Computed values

| compound | space group | theory | remark | result | lab value |
|---|---|---|---|---|---|
| blue gold (AuIn<sub>2</sub>) | - | GGA-PBEsol | not checked against measurements | EPC constant λ 0.391; transport e-ph coupling strength λ<sub>tr</sub> 0.356; ω<sub>log</sub> 7.97 meV | - |
| D019 Al3Y | P63/mmc | RPBE | not checked against measurements | EPC constant λ 0.283; λ<sub>tr</sub> (∥ a) 0.281; transport EPC constant λ<sub>tr</sub> (c axis) 0.301; ω<sub>log</sub> 21.2 meV | - |
| B20 CoSi | #198 | GGA-PBEsol | not checked against measurements | EPC constant λ 0.0930; transport e-ph coupling strength λ<sub>tr</sub> 0.0870; ω<sub>log</sub> 30.3 meV | - |
| InPd<sub>3</sub> | #221 | RPBE | not checked against measurements | EPC constant λ 0.253; transport e-ph coupling strength λ<sub>tr</sub> 0.261; ω<sub>log</sub> 9.16 meV | - |
| Ni3Si | Pm-3m | RPBE | not checked against measurements | EPC constant λ 0.124; transport e-ph coupling strength λ<sub>tr</sub> 0.158; ω<sub>log</sub> 15.5 meV | - |
| Rh<sub>3</sub>Sc | #221 | r2SCAN with spin–orbit coupling | not checked against measurements | EPC constant λ 0.454; transport e-ph coupling strength λ<sub>tr</sub> 0.484; ω<sub>log</sub> 17.5 meV | - |
| AlCTi<sub>2</sub> MAX phase | #194 | r²SCAN | not checked against measurements | EPC constant λ 0.161; λ<sub>tr</sub> (∥ a) 0.183; transport EPC constant λ<sub>tr</sub> (c axis) 0.163; ω<sub>log</sub> 35.2 meV | - |
| LiPt<sub>7</sub> | #225 | r²SCAN | not checked against measurements | EPC constant λ 0.478; transport e-ph coupling strength λ<sub>tr</sub> 0.487; ω<sub>log</sub> 11.8 meV | - |
| LiNi<sub>2</sub>Si | #225 | r²SCAN | not checked against measurements | EPC constant λ 0.286; transport e-ph coupling strength λ<sub>tr</sub> 0.313; ω<sub>log</sub> 19.5 meV | - |
| B2 RuGa | Pm-3m | r2SCAN with spin–orbit coupling | not checked against measurements | EPC constant λ 0.496; transport e-ph coupling strength λ<sub>tr</sub> 0.565; ω<sub>log</sub> 14.8 meV | - |
| Al<sub>3</sub>Ru<sub>2</sub> | #139 | GGA-PBEsol | not checked against measurements | EPC constant λ 0.166; λ<sub>tr</sub> (∥ a) 0.154; transport EPC constant λ<sub>tr</sub> (c axis) 0.187; ω<sub>log</sub> 23.8 meV | - |
| Pt5AgSi | P4/mmm | GGA-PBEsol | not checked against measurements | EPC constant λ 0.396; λ<sub>tr</sub> (∥ a) 0.384; transport EPC constant λ<sub>tr</sub> (c axis) 0.412; ω<sub>log</sub> 11.2 meV | - |
| hcp Ca | #194 | RPBE | not checked against measurements | EPC constant λ 0.131; λ<sub>tr</sub> (∥ a) 0.107; transport EPC constant λ<sub>tr</sub> (c axis) 0.119; ω<sub>log</sub> 10.1 meV | - |
| L12 AuCu<sub>3</sub> | - | r2SCAN with spin–orbit coupling | not checked against measurements | EPC constant λ 0.156; transport e-ph coupling strength λ<sub>tr</sub> 0.163; ω<sub>log</sub> 13.6 meV | electron–phonon coupling constant = 0.13 (ordered, 4.2 K, ordered (annealed) alloy, point-contact lambda derived from spectra, point-contact spectroscopy) |
| Al<sub>2</sub>Pd | #225 | GGA-PBEsol | not checked against measurements | EPC constant λ 0.384; transport e-ph coupling strength λ<sub>tr</sub> 0.381; ω<sub>log</sub> 17.5 meV | - |
| InLi<sub>2</sub>Mg | #225 | GGA-PBEsol | not checked against measurements | EPC constant λ 0.379; transport e-ph coupling strength λ<sub>tr</sub> 0.360; ω<sub>log</sub> 14.7 meV | - |